Computed values

r²SCAN gives Au5Ag4 [I4/mmm] a D(E) averaged from about 0.2 eV below to about 0.2 eV above E_F of 0.262 states/eV per atom.